| Compound | Symmetry | System | Theory | Cell length a [angstrom] | Unit cell dimension b [angstrom] | Lattice parameter c [angstrom] | ⟨dNN⟩ (dopant site, 4-fold coordination) [angstrom] | Volumetric strain based on volume per atom [%] |
|---|---|---|---|---|---|---|---|---|
| orthorhombic In2Ga5P7 | Imm2, no. 44 | Hf replacing In, 1/4 substitution | DFT-PBEsol | 3.918 | 27.71 | 5.542 | 2.482 | -0.085 |